Computed values

a free-standing (001) film of 6 cation layers cut from antipolar orthorhombic (Pbca) ZrO2, indexed on a 10.1 × 5.3 × 5.1 Å cell, bare, doped with 2 Gd for Zr and 1 O vacancy per 53 Å² cell, dopants in the second cation layer; PBEsol on r2SCAN+rVV10 geometries (remark: the same calculation in r2SCAN+rVV10 missed its lab check; the doped film is only metastable with the dopants in the middle; includes a rearrangement of a face with the dopants in the middle); segregation energy referenced to dopants in the middle of the film (negative when segregation is favored): -0.639 eV per Gd